Computed values

reduced-density amorphous InGaZnO4 (ρ = 5.24 g cm⁻³), In atom (bonded to 4 O; 3.96 Å from the defect) at an O vacancy holding one H (charge -1; as H on metal; the missing O was bonded to 2 Ga and 1 Zn; nearest metals Zn at 1.5 Å, Ga at 1.7 Å, Ga at 2.1 Å, In at 3.3 Å and In at 3.8 Å)
functional: LAK on r2SCAN geometries
remark: such values missed their lab check, which had only other elements; a learned potential made the glass; metals trap two of the electrons, and in HSE06 such forms are almost never as stable as charge +1
quadrupole coupling C_Q of ¹¹⁵In: 347 MHz